Computed values

formula  system  theory  remark  result
amorphous SiO2 with 4.1 OH per nm²  tetrakis(dimethylamido)titanium adsorbed on a full inhibitor layer of bis(dimethylamino)dimethylsilane (bound by SiMe2(NMe2)2 + H* → SiC4H12N* + C2H7N; 2.1 per nm²), less one molecule per cell,, 1.45 nm² cell  HSE06-D3(BJ)//r2SCAN+rVV10  not checked against measurements; one patch of a glass that a learned potential made; the reference layer relaxed to a lower form; the slab has a lower form  non-dissociative adsorption energy (negative if bound) -0.81 eV
C at the Σ5 (001) twist grain boundary in bcc Mo  one solute atom per 0.99 nm²  PBEsol  only its sign in r2SCAN was checked against measurements  effect of solute on work of separation, per solute atom, Rice-Wang (positive = cohesion-enhancing, negative = embrittling), ground-state solute site on either fracture surface 0.07 eV
two-atom system of uncharged As and I in free space  lowest electronic state found, relative to the separate atoms  scalar-relativistic r2SCAN  not checked against measurements  E_int at R = 1.3 Å 60.02 eV; E_int at R = 1.4 Å 40.12 eV; E_int at R = 1.5 Å 26.32 eV; E_int at R = 1.6 Å 16.70 eV; E_int at R = 1.8 Å 5.483 eV; E_int at R = 2 Å 0.350 eV
a shorted capacitor of tetragonal (P4mm) BaTiO3 (001) between Rh(001) electrodes  16 cation planes thick, ending in TiO2 below and BaO above, fcc Rh strained to fit the film, abrupt single-domain model, polarized toward the top interface  r2SCAN+rVV10  not checked against measurements  zero-field polarization Pz of the local structure in the middle of the film 36.9 μC/cm2; electric displacement field at the center of the film 37.4 μC/cm2; out-of-plane strain at the film centre with respect to bulk constrained to the same in-plane lattice 0.2 %; bulk ⟨Δz⟩ (mean out-of-plane polar cation–anion offset) 0.14 angstrom
interstitial O in amorphous In-Zn oxide (In:Zn = 1:1)  at a site where it rests at charge 0 as a peroxide ion, with O bonded to Zn at 2.01 Å, Zn at 2.09 Å, In at 2.22 Å, and O bonded to In at 2.15 Å, In at 2.46 Å, Fermi level at the conduction band minimum, against ½O2  HISS  a learned potential made the glass; not checked against measurements, and a related check on crystals missed; one site in one model  formation energy of the defect in the 0 charge state 0.56 eV; formation energy of the defect in the -2 charge state -1.86 eV
bare Cu(111)  Al atom (bonded to 3 C, and to 3 Cu of the surface) of intact adsorbed AlEt3, coverage 1.14 per nm²  r2SCAN ΔSCF on r2SCAN+rVV10 geometries  not checked against measurements  core-level Al 2p3/2 binding-energy shift (relative to Al bonded to 3 C in gaseous AlEt3, after adding the adsorbate-free surface's work function) -1.81 eV; initial-state part of the Al 2p3/2 shift (relative to Al bonded to 3 C in gaseous AlEt3, after adding the adsorbate-free surface's work function) 0.95 eV; final-state (screening) part of the Al 2p3/2 shift (relative to Al bonded to 3 C in gaseous AlEt3, after adding the adsorbate-free surface's work function) -2.76 eV
model native oxide of Cu: Cu2O(100), bridging OH coverage 5.6 per nm²  reaction O-H* + Hf(OiPr)4 → O-Hf(OiPr)3* + iPrOH (Hf(OiPr)4 = tetraisopropoxohafnium), 1.43 nm² cell  optB88-vdW//r2SCAN+rVV10  not checked against measurements  energy of the adsorbed products relative to the separated reactants -1.97 eV; E(separated products) − E(separated reactants) -1.18 eV; by-product desorption energy 0.79 eV
a free-standing (01-12) film of 8 cation layers cut from α (corundum, R-3c) Al2O3  indexed on a 4.8 × 4.8 × 13.0 Å cell, with 1 × (O replaced by 2 F) on each face per 24 Å² cell  one-shot HSE06 on r2SCAN+rVV10 orbitals and geometries  not checked against measurements; the k-mesh can miss a band edge  ionisation energy (mean of both faces) 10.29 eV; Eea averaged over the two sides 3.40 eV; theoretical VBM–CBM gap (counting any surface states) 6.89 eV